First-principles data

* F/a-HfO₂ at 6.7 F atoms nm⁻², surface Hf atom (bonded to F and 5 O, and to O of the adsorbate; 3.3 Å below the adsorbate-free surface's top heavy atom) beside reacted acetic acid (split into C2H3O2 (on Hf) and H (on O)), adsorbed at a surface density of 0.84 × 10¹⁴ per cm²: PBEsol ΔSCF on r²SCAN+rVV10 geometries (remark: its lab check passed, but had no case like this; one small patch, and a learned potential made the glass; the surface is metastable, as it has a lower form; other products may be lower; less sure for a transition metal in a compound) Hf 4f7/2 relative binding energy (substrate line set to zero) 0.24 eV